DFT results

Compound, Space group, Method, Bulk modulus [GPa]
Hg6S3Se2Te, "P3m1, #156", PBEsol, 52
BaSrCa2S8, "P2, #3", MACE-MPA-0 (machine-learned potential), 41
Zn4OTeS2, "P-42m, #111", SevenNet-0 (machine-learned potential), 64
FrCdI3, "Pm-3m, #221", optPBE-vdW, 20